At the r2SCAN+D3(BJ) level, a neutral He interstitial in Sr3AuSn3 (P-1) (28-atom cell, from the pure elements) shows an E_form of 0.63 eV.